At the DFT-PBEsol level, Na3As-type Li₃P shows a calculated band gap of 0.60 eV.
In experiments on AuCs (Pm-3m), the optical gap is 2.6 eV (CsCl type, 298 K). According to GW (G0W0@PBE), AuCs in Pm-3m has a calculated band gap of 1.87 eV.
Measurements on BaF2 (fluorite, Fm-3m) at ambient pressure find a band gap of 10.59 eV (low temperature). At the DFT-HSE06 level, cubic BaF₂ in Fm-3m (at 10 GPa) shows a calculated band gap of 9.37 eV.
Measurements on unstrained CdF2 (Fm-3m) find a band gap of 8.0 eV (approximate). At the HSE06@PBE level, fluorite CdF2 in Fm-3m (+2.4% biaxial strain in the (001) plane, other dimensions held) shows a calculated band gap of 4.90 eV.
In experiments on unstrained BN (phase not stated), the band gap is 6.4 eV (300 K, indirect). According to DFT-r2SCAN, w-BN (-1% biaxial strain in the (10-10) plane) has a calculated band gap of 5.65 eV.
In experiments on unstrained GeTe (R3m), the optical gap is 0.8 eV (crystalline, approximate absorption edge, probably Burstein-shifted above the true gap). At the PW91 level, α-GeTe in R3m (-1% biaxial strain in the (0001) plane) shows a calculated band gap of 0.52 eV.
According to PW91, Hf₂CN in P-3m1 has a calculated band gap of 0.00 eV.
According to HSEsol, thortveitite-type In₂Si₂O₇ has a calculated band gap of 4.59 eV.